First-principles data

Crystal & Space group & Functional & Formation energy [eV/atom] \\
\hline
Sn4TeSe3 & Pm & r2SCAN+rVV10 & -0.41 \\
CoPtN & R-3m & r2SCAN meta-GGA & 0.00 \\
C8H22N2O7 & #4 & r2SCAN+rVV10 & -0.58 \\
MgRh2 & #194 & r2SCAN meta-GGA & -0.31 \\
La3Rh7Ir2 & #166 & r2SCAN meta-GGA & -0.52 \\
Cs2TlZn2F7 & #139 & r2SCAN meta-GGA & -2.63 \\
Ta4Fe5Zn & #123 & r2SCAN meta-GGA & -0.01 \\
Rb4Pu3SbTe8 & #166 & r2SCAN+rVV10 & -1.25 \\
C6H5AgN2O2S & P212121 & r2SCAN+rVV10 & -0.18 \\
Zr2FeRu & Fm-3m & r2SCAN meta-GGA & -0.36 \\
Sr2CaPdPt6B2 & #166 & r2SCAN meta-GGA & -0.86 \\
C8H14O4 & #14 & r2SCAN+rVV10 & -0.42 \\
TiNbSe4 & #12 & r2SCAN+rVV10 & -1.13 \\
ScZrAu2Ga2 & P-6m2 & r2SCAN meta-GGA & -0.74 \\
Ba3Pd2Bi4 & #12 & r2SCAN+rVV10 & -0.85 \\
SrMg2Ag3 & #191 & r2SCAN meta-GGA & -0.19 \\
C10H15Cl & P-1 & r2SCAN+rVV10 & -0.17 \\
VFeNiRh & Pmmm & r2SCAN meta-GGA & -0.29 \\
CaTi2Rh3 & #123 & r2SCAN meta-GGA & -0.74 \\
La3Pd8Au & #160 & r2SCAN meta-GGA & -0.79 \\
B6O & R-3m & r2SCAN meta-GGA & -0.75 \\
CuCd2F8 & #12 & r2SCAN meta-GGA & -1.93 \\
SrAg2F11 & #140 & r2SCAN meta-GGA & -1.58 \\
SrAuGa2Sn & #44 & r2SCAN meta-GGA & -0.54 \\
C36H26Cd2Cl4N8 & #2 & r2SCAN+rVV10 & -0.09 \\
La3Zn2In3 & #71 & r2SCAN meta-GGA & -0.54 \\
NaPu2F9 & #9 & r2SCAN+U & -3.78 \\
NbVO4 & #13 & r2SCAN+U & -2.84 \\
ScNb2Al4 & I4/mmm & r2SCAN meta-GGA & -0.44 \\
FeRh2Pt6 & P42/mnm & r2SCAN meta-GGA & -0.16 \\
SrMg4Sn2 & #136 & r2SCAN meta-GGA & -0.38 \\
Na2CaPbF8 & #47 & r2SCAN meta-GGA & -2.95 \\